Calculated properties

formula, symmetry, case, theory, remark, bulk modulus [GPa], measured
Li5HfNAs2, P4/mmm, -, MACE-MPA-0 (machine-learned potential), -, 74, -
8H-carborundum, "P63mc, no. 186", initialized in the P63mc phase, PET-MAD-S 1.6 (machine-learned potential), -, 205, "SiC (β (cubic), F-43m): bulk modulus 224 GPa"
Cu3PSb, Pmm2, -, PET-MAD-S 1.6 (machine-learned potential), doubtful: it relaxed to a cell whose proportions differ from the given one's by over 8%, 63, -
Ru4Ni4Ge3Si5, Pm, -, MACE-MPA-0 (machine-learned potential), -, 166, -
In4AuAlAs5P, Cm, -, PET-OMat-S (machine-learned potential), -, 55, -
La2FeAlO6, "P4/mmm, no. 123", -, MACE-MPA-0 (machine-learned potential), -, 178, -
AuAg3In, "R3m, no. 160", -, PET-OMAD-S (machine-learned potential), -, 108, -
InGaSe2, P-3m1, -, PBE+D3(BJ), -, 28, -